Computed values

Formula, System, Method, Remark, Result
amorphous Ta2O5 with 4.7 OH per nm², "reaction Ru(EtCp)(NC4H4) → RuC11H13N(H)* (in which the surface's O-H bond parts, with what it took from the surface in brackets; Ru(EtCp)(NC4H4) = (ethylcyclopentadienyl)(pyrrolyl)ruthenium), 1.27 nm² cell, gas at 10 Pa", transition-state theory on r²SCAN+rVV10, this method missed its lab check on sticking probabilities; no saddle was found; one patch of a glass that a learned potential made; the path is probably at a poor site; the slab has a lower form, "log10 of the forward turnover frequency in s⁻¹ at 250 °C, neglecting the reverse reaction 4.2"
clean Mo(110), "reaction MoO2Cl2 → MoO2Cl* + Cl* at a full inhibitor layer of diethyl sulfide (bound by Et2S → C2H5S* + C2H5*; 2.6 per nm²), A = 1.54 nm², P = 10 Pa", transition-state theory on optB88-vdW//r²SCAN+rVV10, "not checked against measurements; the inhibitors move aside, over an unknown barrier; with estimated vibrations", "log10 of the forward turnover frequency in s⁻¹ at 400 °C, neglecting the reverse reaction 4.2"
amorphous Al₂O₃ with 7.2×10¹⁴ OH/cm², "reaction PhPO3H2 → PC6H6O3* + H* (PhPO3H2 = phenylphosphonic acid), A = 1.11 nm², P = 10 Pa", transition-state theory on HSE06-D3(BJ)//r²SCAN+rVV10, r2SCAN+rVV10 missed its lab check on sticking probabilities; includes a surface proton's move; no saddle was found; one patch of a glass that a learned potential made; the slab has a lower form, "log10 of the forward turnover frequency in s⁻¹ at 250 °C, neglecting the reverse reaction 4.3"
amorphous HfO2 with 6.7 OH per nm², "reaction BuPO3H2 → PC4H10O3* + H* (BuPO3H2 = butylphosphonic acid), 1.19 nm² cell, gas at 10 Pa", transition-state theory on r²SCAN+rVV10, this method missed its lab check on sticking probabilities; no saddle was found; one patch of a glass that a learned potential made, "log10 of the forward turnover frequency in s⁻¹ at 250 °C, neglecting the reverse reaction 4.3"
bare W(110), "reaction HfCp2Me2 → Hf(C5H5)2Me* + Me* (HfCp2Me2 = bis(cyclopentadienyl)dimethylhafnium) at a full inhibitor layer of (dimethylamino)trimethylsilane (bound by SiMe3(NMe2) → SiC5H14N* + ½ H2; 2.0 per nm²), less one molecule per cell,, 1.48 nm² cell, gas at 10 Pa", transition-state theory on rev-vdW-DF2//r²SCAN+rVV10, not checked against measurements; with estimated vibrations, "log10 of the forward turnover frequency in s⁻¹ at 250 °C, neglecting the reverse reaction 4.1"
amorphous SiO₂ with 4.1×10¹⁴ OH/cm², "reaction O-H* + Ta(NtBu)(NMe2)3 → O-Ta(NHtBu)(NMe2)3* (Ta(NtBu)(NMe2)3 = (tert-butylimido)tris(dimethylamido)tantalum), A = 1.45 nm², P = 10 Pa", transition-state theory on HSE06-D3(BJ)//r²SCAN+rVV10, r2SCAN+rVV10 missed its lab check on sticking probabilities; no saddle was found; one patch of a glass that a learned potential made; the reference surface relaxed to a lower form; the slab has a lower form, "log10 of the forward turnover frequency in s⁻¹ at 250 °C, neglecting the reverse reaction 4.1"
clean Ru(101̄0), "reaction MoO2Cl2 → MoO2Cl* + Cl*, A = 0.92 nm², P = 10 Pa", transition-state theory on rev-vdW-DF2//r²SCAN+rVV10, this method missed its lab check on sticking probabilities; its electronic state is in doubt; no saddle was found; r2SCAN+rVV10's magnetism here may be an artefact; the path is probably at a poor site, "log10 of the forward turnover frequency in s⁻¹ at 250 °C, neglecting the reverse reaction 4.2"
"TiN (100), bare", "reaction MoCl5 → MoCl4* + Cl* at a full inhibitor layer of 1,2,4-triazole (bound by triazole → C2H2N3* + ½ H2; 5.6 per nm²), less one molecule per cell,, A = 1.78 nm², P = 10 Pa", transition-state theory on rev-vdW-DF2//r²SCAN+rVV10, "not checked against measurements; from a constrained structure, not a true saddle; with estimated vibrations", "log10 of the forward turnover frequency in s⁻¹ at 400 °C, neglecting the reverse reaction 4.1"
a-MoO₃ with 4.1 OH/nm² (Mo native oxide model), "reaction MoCl5 → MoCl4* + Cl* at a full inhibitor layer of 3-hexyne (bound by hexyne + H* → C6H11*; 2.7 per nm²), A = 1.46 nm², P = 10 Pa", transition-state theory on rev-vdW-DF2//r²SCAN+rVV10, "not checked against measurements; an unconfirmed saddle; may be too low, as electrons probably enter the slab's coarsely sampled conduction band; one patch of a glass that a learned potential made; with estimated vibrations", "log10 of the forward turnover frequency in s⁻¹ at 400 °C, neglecting the reverse reaction 3.5"